Compound, Symmetry, Theory, Bulk modulus B [GPa]
K2Nb5O9, "P4/mmm, #123", r2SCAN, 197
AlC3Mo2Nb2, "P6_3/mmc, #194", r2SCAN, 236
Ga3NO3, "R-3m, #166", r2SCAN, 213
Al2GeN4Zn, "Pmn2_1, #31", r2SCAN, 199
FeGa2Ni9, "P4/mmm, #123", r2SCAN, 205
Cu6Pt5, "R-3m, #166", r2SCAN, 213
In2K2Sb3, "P2_1/c, #14", r2SCAN+rVV10, 23
Cu16Fe7MnSe32Sn8, "I-42m, #121", r2SCAN, 64